## Co2Ag2Al3 (space group Cm), -2% uniaxial strain along [001]
GGA-PBE results
DOS near E_F (about ±0.2 eV): 0.507 states/eV per atom
E_strained − E_unstrained: 2.293 meV/atom
uniaxial stress (tension positive): -2.474 GPa

## BN (space group P-6m2), -1.6% biaxial strain in the (0001) plane
rev-vdW-DF2 results
remark: doubtful
lattice parameter c: 6.471 Å
expt.: unstrained BN (α-BN, graphite type, P-6m2): a = 2.504, c = 6.674 Å